DFT results

| formula | space group | method | volume [Å³ per atom] |
|---|---|---|---|
| K3MoO4 | No. 14 | r²SCAN+U | 18 |